Calculated properties

Q: What does r2SCAN meta-GGA give for MgZr2O5 (Cmcm)?
A: The mean Bader charge on magnesium atoms is 1.77 e, the mean Bader charge on zirconium atoms is 2.66 e and the mean Bader charge on oxygen atoms is -1.42 e.

Task: estimate the r2SCAN shifted to the HSE06 gap result for EuO7TaY2 (Cmcm, No. 63).
Answer: refractive index along the a axis at 589 nm 2.00, nb(589 nm) 1.99 and n (E ∥ c, λ = 589 nm) 1.98